Simulation summary

SrNiAgGe (P4/nmm); r2SCAN; imaginary part of the interband dielectric function at 0.5 eV: 53; imaginary part of the interband dielectric function at 0.75 eV: 31; imaginary part of the interband dielectric function at 1 eV: 20; imaginary part of the interband dielectric function at 1.25 eV: 16; imaginary part of the interband dielectric function at 1.5 eV: 12; imaginary part of the interband dielectric function at 2 eV: 9.4